Simulation summary

Cu7TiTa7TcN16 in C2/m, (130) surface by r²SCAN (remark: perhaps lowered by a distortion) => specific surface energy 1.09 J m⁻²